Calculated properties

r2SCAN + Landauer transport predicts that the fcc Cu(111) / 1 atomic plane of hcp Ti(0001) / fcc Cu(111) junction (listed from the bottom up, matched at 4:3:4 surface cells, strained by up to 0.4%, each crystal's close-packed rows turned from the last one's by 30° then 30°, the two leads twinned) (remark: this method missed its lab check on sharp joins of pure metals; an idealized interface; a layer is distorted or partly rebuilt) has an area-specific resistance of 1.30 fΩ m², an average electron reflection coefficient of 59.2 % and a ballistic Landauer conductance per unit area of 0.4566 ×10¹⁵ S/m².
r2SCAN + Landauer transport gives the asymmetric 48.9° grain boundary (1 -4 0)/(-10 -2 7) (Σ51) in fcc Ir (remark: this method missed its lab check; a form of nearly equal energy has another resistance) an area-specific resistance of 0.702 fΩ m², a mean probability of electron backscattering into the (1 -4 0) grain for incidence from that grain of 58.9 %, a mean probability of electron backscattering into the (-10 -2 7) grain for incidence from that grain of 58.7 % and a ballistic Landauer conductance per unit area of 0.8370 ×10¹⁵ S/m².
r2SCAN + Landauer transport gives the asymmetric 33.6° grain boundary (-2 -13 5)/(-3 -3 2) (Σ33) in L12 Al3Sc (remark: this method missed its lab check on pure metals' clean boundaries; a lower structure may exist; a form of nearly equal energy has another resistance) an area-specific resistance of 1.93 fΩ m², a mean probability of electron backscattering into the (-2 -13 5) grain for incidence from that grain of 53.1 %, a mean probability of electron backscattering into the (-3 -3 2) grain for incidence from that grain of 51.1 % and a ballistic Landauer conductance per unit area of 0.2705 ×10¹⁵ S/m².
r2SCAN + Landauer transport predicts that hcp Ru(0001) (bottom) / IrAl(110) in the CsCl structure (top) (listed from the bottom up, matched at 10:5 surface cells, strained by up to 2.4%, close-packed rows parallel) (remark: this method missed its lab check on sharp joins of pure metals; an idealized interface) has an area-specific resistance of 6.76 fΩ m², a mean probability of electron backscattering into the lower Ru for incidence from that side of 93.1 %, a R̄ (incident from the upper IrAl) of 62.8 % and a ballistic Landauer conductance per unit area of 0.1154 ×10¹⁵ S/m².
LAK + Landauer transport gives the bcc Ta(110) / bcc W(110) junction (listed from the bottom up, strained by up to 2.1%, close-packed rows parallel) (remark: the same calculation in r2SCAN missed its lab check; an idealized interface) an area-specific resistance of 1.39 fΩ m², a mean probability of electron backscattering into the lower Ta for incidence from that side of 74.6 %, a ⟨R⟩ for electrons impinging from the top W lead of 41.4 % and a ballistic Landauer conductance per unit area of 0.4172 ×10¹⁵ S/m².
LAK + Landauer transport predicts that the Σ3 (112)[1-10] symmetric tilt grain boundary (coherent twin) in bcc Ta (remark: the same calculation in r2SCAN missed its lab check) has an area-specific resistance of 0.371 fΩ m², an average electron reflection coefficient of 37.8 % and a ballistic Landauer conductance per unit area of 1.021 ×10¹⁵ S/m².
PBEsol+SOC + Landauer transport predicts that the Σ13 (510)[001] symmetric tilt grain boundary in bcc W (remark: the same calculation in r2SCAN missed its lab check) has an area-specific resistance of 0.927 fΩ m², an average electron reflection coefficient of 43.0 % and a ballistic Landauer conductance per unit area of 0.4637 ×10¹⁵ S/m².
r2SCAN + Landauer transport predicts that the Σ29 (520)[001] symmetric tilt grain boundary in CsCl-type IrAl (remark: this method missed its lab check on pure metals' clean boundaries; may not be converged) has an area-specific resistance of 10.4 fΩ m², an average electron reflection coefficient of 76.7 % and a ballistic Landauer conductance per unit area of 0.07341 ×10¹⁵ S/m².
PBEsol + Landauer transport gives the asymmetric 43.2° grain boundary (5 -8 4)/(-10 -2 1) (Σ35) in L12 Al3Li (remark: the same calculation in r2SCAN missed its lab check on pure metals' clean boundaries; a form of nearly equal energy has another resistance) an area-specific resistance of 0.801 fΩ m², an average electron reflection coefficient of 42.8 % and a ballistic Landauer conductance per unit area of 0.5344 ×10¹⁵ S/m².
r2SCAN + Landauer transport predicts that the sigma-3 asymmetric tilt grain boundary (22-1)/(001) with tilt axis [1-10] in fcc Ag (remark: this method missed its lab check) has an area-specific resistance of 0.124 fΩ m², a mean probability of electron backscattering into the (22-1) grain for incidence from that grain of 11.0 %, a mean probability of electron backscattering into the (001) grain for incidence from that grain of 8.48 % and a ballistic Landauer conductance per unit area of 0.7841 ×10¹⁵ S/m².
PBEsol+SOC + Landauer transport predicts that the bcc Ta(110) / C54 TiSi2(001) junction (listed from the bottom up, matched at 10:4 surface cells, strained by up to 0.9%, each crystal's close-packed rows turned from the last one's by 4°, with a the shortest axis and c the longest) (remark: the same calculation in r2SCAN missed its lab check on sharp joins of pure metals; an idealized interface) has an area-specific resistance of 1.57 fΩ m², a mean probability of electron backscattering into the lower Ta for incidence from that side of 79.5 %, a R̄ (incident from the upper TiSi2) of 33.2 % and a ballistic Landauer conductance per unit area of 0.3587 ×10¹⁵ S/m².
LAK + Landauer transport predicts that the Σ25 (430)[001] symmetric tilt grain boundary in fluorite NiSi2 (remark: the same calculation in r2SCAN missed its lab check on pure metals' clean boundaries; the boundary changed form in its last relaxation) has an area-specific resistance of 3.08 fΩ m², an average electron reflection coefficient of 61.7 % and a ballistic Landauer conductance per unit area of 0.2000 ×10¹⁵ S/m².
r2SCAN + Landauer transport predicts that the fcc Rh(111) / ~5 Å melt-quenched TiN / fcc Rh(111) junction (mean of 3 small samples, listed from the bottom up, close-packed rows parallel, the two leads aligned) (remark: this method missed its lab check on sharp joins of pure metals; a learned potential made the glass; the film has reacted with the leads) has an area-specific resistance of 3.38 fΩ m².
LAK + Landauer transport predicts that the hcp Ru(0001) / 12.3 N atoms per nm² / hcp Ru(0001) junction (listed from the bottom up, close-packed rows parallel) (remark: the same calculation in r2SCAN missed its lab check on sharp joins of pure metals; an idealized interface) has an area-specific resistance of 1.17 fΩ m², an average electron reflection coefficient of 66.7 % and a ballistic Landauer conductance per unit area of 0.5685 ×10¹⁵ S/m².
r2SCAN + Landauer transport gives the Σ83 (119)[1-10] symmetric tilt grain boundary in fcc Cu (remark: this method missed its lab check; may depend on the cell's size) an area-specific resistance of 0.109 fΩ m², an average electron reflection coefficient of 10.9 % and a ballistic Landauer conductance per unit area of 0.9983 ×10¹⁵ S/m².
PBEsol + Landauer transport predicts that the bcc Mo(001) / Al-terminated θ-CuAl2(001) junction (listed from the bottom up, matched at 4:1 surface cells, strained by up to 2.5%, each crystal's close-packed rows turned from the last one's by 45°) (remark: the same calculation in r2SCAN missed its lab check on sharp joins of pure metals; an idealized interface) has an area-specific resistance of 4.33 fΩ m², a mean probability of electron backscattering into the lower Mo for incidence from that side of 85.5 %, a R̄ (incident from the upper CuAl2) of 82.3 % and a ballistic Landauer conductance per unit area of 0.1936 ×10¹⁵ S/m².
LAK + Landauer transport gives the Σ35 (513)[11-2] symmetric tilt grain boundary in rock-salt ZrN (remark: the same calculation in r2SCAN missed its lab check on pure metals' clean boundaries) an area-specific resistance of 0.765 fΩ m², an average electron reflection coefficient of 46.3 % and a ballistic Landauer conductance per unit area of 0.6053 ×10¹⁵ S/m².
r2SCAN + Landauer transport gives the Mo2N (fcc metal with ordered N in half of its octahedral holes)(001) / bcc W(110) junction (listed from the bottom up, matched at 3:8 surface cells, strained by up to 2.7%, each crystal's close-packed rows turned from the last one's by 8°) (remark: this method missed its lab check on sharp joins of pure metals; an idealized interface; may not be converged; it has moments that may be an artifact) an area-specific resistance of 2.44 fΩ m², a mode-averaged reflection probability of electrons injected from the bottom Mo2N electrode of 66.4 %, a ⟨R⟩ for electrons impinging from the top W lead of 67.1 % and a ballistic Landauer conductance per unit area of 0.2731 ×10¹⁵ S/m².
r2SCAN + Landauer transport predicts that the asymmetric 38.8° grain boundary (-8 -11 10)/(16 -5 -2) (Σ95) in CsCl-type RuAl (remark: this method missed its lab check on pure metals' clean boundaries; a form of nearly equal energy has another resistance) has an area-specific resistance of 1.53 fΩ m², a mean probability of electron backscattering into the (-8 -11 10) grain for incidence from that grain of 68.1 %, a mean probability of electron backscattering into the (16 -5 -2) grain for incidence from that grain of 66.4 % and a ballistic Landauer conductance per unit area of 0.4408 ×10¹⁵ S/m².
r2SCAN + Landauer transport gives the [1-10] symmetric tilt boundary Σ11(113) in FCC Au (remark: this method missed its lab check) an area-specific resistance of 0.0673 fΩ m², an average electron reflection coefficient of 5.58 % and a ballistic Landauer conductance per unit area of 0.8286 ×10¹⁵ S/m².
PBEsol + Landauer transport predicts that the fcc Rh(111) / C11b MoSi2(110) junction (listed from the bottom up, matched at 3:1 surface cells, strained by up to 1.6%, close-packed rows parallel) (remark: the same calculation in r2SCAN missed its lab check on sharp joins of pure metals; an idealized interface; sensitive to the cell, as the crystal has few channels) has an area-specific resistance of 11.9 fΩ m², a mean probability of electron backscattering into the lower Rh for incidence from that side of 97.3 %, a R̄ (incident from the upper MoSi2) of 49.8 % and a ballistic Landauer conductance per unit area of 0.06189 ×10¹⁵ S/m².
r2SCAN + Landauer transport gives the Σ5 (110)/(7-10)[001] asymmetric tilt grain boundary in fcc Rh (remark: this method missed its lab check; may not be converged) an area-specific resistance of 0.463 fΩ m², a mean probability of electron backscattering into the (110) grain for incidence from that grain of 51.5 %, a mean probability of electron backscattering into the (7-10) grain for incidence from that grain of 52.7 % and a ballistic Landauer conductance per unit area of 1.126 ×10¹⁵ S/m².
PBEsol+SOC + Landauer transport predicts that the (40-43) twin boundary in WC-type WC (remark: the same calculation in r2SCAN missed its lab check on pure metals' clean boundaries) has an area-specific resistance of 5.63 fΩ m², an average electron reflection coefficient of 61.0 % and a ballistic Landauer conductance per unit area of 0.1084 ×10¹⁵ S/m².
PBEsol + Landauer transport predicts that the fcc copper (111) junction with a 15-atomic-plane Ta-terminated rock-salt TaN(111) liner (listed from the bottom up, matched at 13:9:13 surface cells, strained by up to 1.5%, each crystal's close-packed rows turned from the last one's by 14° then 14°, the two leads twinned) (remark: the same calculation in r2SCAN missed its lab check on sharp joins of pure metals; an idealized interface) has an area-specific resistance of 3.67 fΩ m², an average electron reflection coefficient of 80.3 % and a ballistic Landauer conductance per unit area of 0.2187 ×10¹⁵ S/m².
LAK + Landauer transport gives the Σ9 (111)/(-1-15)[1-10] asymmetric tilt grain boundary in bcc Mo (remark: the same calculation in r2SCAN missed its lab check) an area-specific resistance of 1.14 fΩ m², a mean probability of electron backscattering into the (111) grain for incidence from that grain of 56.7 %, a mean probability of electron backscattering into the (-1-15) grain for incidence from that grain of 57.7 % and a ballistic Landauer conductance per unit area of 0.5030 ×10¹⁵ S/m².
r2SCAN + Landauer transport gives the Σ21 (4-21)[11-2] symmetric tilt grain boundary in fcc Al (remark: this method missed its lab check) an area-specific resistance of 0.315 fΩ m², an average electron reflection coefficient of 30.9 % and a ballistic Landauer conductance per unit area of 0.9805 ×10¹⁵ S/m².
r2SCAN + Landauer transport gives the Ru/Ir interphase boundary with (0001)_hcp and (111)_fcc contact planes (listed from the bottom up, strained by up to 0.3%, each crystal's close-packed rows turned from the last one's by 22°) (remark: this method missed its lab check; an idealized interface) an area-specific resistance of 0.667 fΩ m², a mean probability of electron backscattering into the lower Ru for incidence from that side of 51.4 %, a ⟨R⟩ for electrons impinging from the top Ir lead of 57.2 % and a ballistic Landauer conductance per unit area of 0.8151 ×10¹⁵ S/m².
PBEsol + Landauer transport gives the Σ17 (410)[001] symmetric tilt grain boundary in fluorite CoSi2 (remark: the same calculation in r2SCAN missed its lab check on pure metals' clean boundaries; a lower structure may exist) an area-specific resistance of 1.68 fΩ m², an average electron reflection coefficient of 57.5 % and a ballistic Landauer conductance per unit area of 0.3422 ×10¹⁵ S/m².
r2SCAN + Landauer transport gives the (311) TB in C11b MoSi2 (remark: this method missed its lab check on pure metals' clean boundaries; sensitive to the cell, as the crystal has few channels; may not be converged) an area-specific resistance of 13.6 fΩ m², an average electron reflection coefficient of 61.0 % and a ballistic Landauer conductance per unit area of 0.04498 ×10¹⁵ S/m².
r2SCAN + Landauer transport gives the hcp Ru(0001)–hcp Ru(0001) contact with a rock-salt HfN(001) interlayer 4 atomic layers thick (listed from the bottom up, matched at 5:3:5 surface cells, strained by up to 2.3%, each crystal's close-packed rows turned from the last one's by 14° then 14°) (remark: this method missed its lab check on sharp joins of pure metals; an idealized interface) an area-specific resistance of 3.35 fΩ m², an average electron reflection coefficient of 85.1 % and a ballistic Landauer conductance per unit area of 0.2537 ×10¹⁵ S/m².
r2SCAN + Landauer transport predicts that the D513 Ni2Al3(11-20) / 4 atomic planes of hcp Ru(0001) / D513 Ni2Al3(11-20) junction (listed from the bottom up, matched at 2:11:2 surface cells, strained by up to 3%, each crystal's close-packed rows turned from the last one's by 2° then 2°) (remark: this method missed its lab check on sharp joins of pure metals; an idealized interface) has an area-specific resistance of 3.17 fΩ m², an average electron reflection coefficient of 63.9 % and a ballistic Landauer conductance per unit area of 0.2015 ×10¹⁵ S/m².
r2SCAN + Landauer transport gives the fcc Cu(001) / Al-terminated L12 Al3Sc(001) junction (listed from the bottom up, matched at 13:5 surface cells, strained by up to 0.1%, each crystal's close-packed rows turned from the last one's by 15°) (remark: this method missed its lab check on sharp joins of pure metals; an idealized interface) an area-specific resistance of 1.73 fΩ m², a mean probability of electron backscattering into the lower Cu for incidence from that side of 70.2 %, a R̄ (incident from the upper Al3Sc) of 43.2 % and a ballistic Landauer conductance per unit area of 0.3279 ×10¹⁵ S/m².